Computed values

* PdPtSi in P3m1: GGA-PBE near-Fermi-level density of states (DOS, window half-width ≈ 0.2 eV) 0.284 states/eV per atom
* CuNi$_2$Sn in F-43m: GGA-PBE near-Fermi-level density of states (DOS, window half-width ≈ 0.2 eV) 0.578 states/eV per atom, mean carrier speed at the Fermi energy 5.978 10⁵ m/s, elastic modulus C$_{11}$ 139.1 GPa, elastic modulus C$_{12}$ 148.3 GPa, elastic modulus C$_{44}$ 82.81 GPa
* Fe$_2$NiRu in R-3m: PW91 near-Fermi-level density of states (DOS, window half-width ≈ 0.2 eV) 1.167 states/eV per atom, mean carrier speed at the Fermi energy 2.937 10⁵ m/s, spin polarization ratio near the Fermi energy -20.79 %, maximum site-projected spin moment 2.181 μ_B
* MoTe$_4$Ti in P-6m2, [1-100] axis strained uniaxially by -1%: rev-vdW-DF2 near-Fermi-level density of states (DOS, window half-width ≈ 0.2 eV) 0.347 states/eV per atom, energy relative to the unstrained structure 0.661 meV per atom, longitudinal stress in uniaxial tension (+) or compression (−) -0.695 GPa
* TiV$_2$ in Fd-3m, [111] axis strained uniaxially by +1.5%: rev-vdW-DF2 near-Fermi-level density of states (DOS, window half-width ≈ 0.2 eV) 2.633 states/eV per atom
* SnSi2CGe2 in P3m1: rev-vdW-DF2 near-Fermi-level density of states (DOS, window half-width ≈ 0.2 eV) 0.267 states/eV per atom
* Ag (silver): rSCAN (remark: doubtful) near-Fermi-level density of states (DOS, window half-width ≈ 0.2 eV) 0.258 states/eV per atom
* CGeSn$_2$ in P3m1: GGA-PBEsol near-Fermi-level density of states (DOS, window half-width ≈ 0.2 eV) 0.269 states/eV per atom, mean carrier speed at the Fermi energy 4.483 10⁵ m/s
* O$_6$RuSr$_2$Ti in I4/m, ε$_{biax}$ = -1% in the (110) plane: GGA-PBE near-Fermi-level density of states (DOS, window half-width ≈ 0.2 eV) 0.578 states/eV per atom, energy relative to the unstrained structure 2.914 meV per atom, mean in-plane stress σ$_∥$ (positive = tensile) -3.737 GPa
* CPbSnV in P3m1: GGA-PBEsol near-Fermi-level density of states (DOS, window half-width ≈ 0.2 eV) 0.783 states/eV per atom, mean carrier speed at the Fermi energy 2.503 10⁵ m/s, maximum site-projected spin moment 1.369 μ_B
* NiAs-type MoN in P63/mmc: PW91 near-Fermi-level density of states (DOS, window half-width ≈ 0.2 eV) 0.464 states/eV per atom, mean carrier speed at the Fermi energy 6.972 10⁵ m/s
* cubic perovskite O$_3$SrV, under 12 GPa pressure: PBE+U near-Fermi-level density of states (DOS, window half-width ≈ 0.2 eV) 0.259 states/eV per atom, spin polarization ratio near the Fermi energy 100 %